Simulation summary

| Crystal | System | Theory | Remark | Log10 of the uptake rate on NH-covered TiN over that on HfO2 (150 °C) | Log10 of the uptake rate on NH-covered TiN over that on HfO2 (250 °C) |
|---|---|---|---|---|---|
| TiN(111), with a full layer of NH in the places of the next N versus amorphous HfO2 with 6.7 OH per nm² | initial uptake of tetrakis(dimethylamido)hafnium after the inhibitor butanethiol (100 Pa; a layer with a one-molecule gap in each cell wherever it stays), precursor at 10 Pa | transition-state theory on r²SCAN+rVV10 (no better than guessing on published processes) | this method missed its lab check on sticking probabilities; first steps on ideal surfaces, not a film's selectivity; one patch of a glass that a learned potential made; this approach missed its lab check on selectivity; uptake on HfO2 is rough | -7.2 | -7.3 |